First-principles data

Crystal  Symmetry  System  Theory  Magnetic moment per atom [μ_B/atom]
NbMoGa6  P4/mmm  on the lattice of NbMoAl6  OFR2  0.10